P3̄m1 Ca(OH)₂(0001) on top of P6₃/mmc Ru(0001) by r²SCAN+rVV10 (remark: this method missed its lab check) => electronic permittivity of the film along the normal 2.49